Compound & Space group & Method & Result \\
\hline
Li2PbO3 & C2/c, monoclinic & DFT-r2SCAN & electron density of states mass 0.41 m_e; effective density of conduction states at 300 K 6.5e+18 per cm³; distance to the next conduction band 1.03 eV; hole mass 2.9 m_e; hole density of states mass 14 m_e; effective density of valence states at 300 K 1.3e+21 per cm³ \\
Cs3RbAg2P2 & Pm & r2SCAN+rVV10 & electron density of states mass 0.46 m_e; effective density of conduction states at 300 K 7.9e+18 per cm³; distance to the next conduction band 0.57 eV; hole mass 1.8 m_e; hole density of states mass 1.7 m_e; effective density of valence states at 300 K 5.7e+19 per cm³ \\
AgW(PO4)2 & C2/m, monoclinic & r2SCAN+U & electron density of states mass 4.0 m_e; effective density of conduction states at 300 K 2e+20 per cm³; distance to the next conduction band of its spin 0.09 eV; hole mass 5.6 m_e; hole density of states mass 7.7 m_e; effective density of valence states at 300 K 5.3e+20 per cm³ \\
K2Mg3Cl8 & C2/m, monoclinic & r2SCAN+rVV10 & electron density of states mass 0.44 m_e; effective density of conduction states at 300 K 7.2e+18 per cm³; distance to the next conduction band 1.72 eV; hole mass 6.2 m_e; hole density of states mass 13 m_e; effective density of valence states at 300 K 1.2e+21 per cm³ \\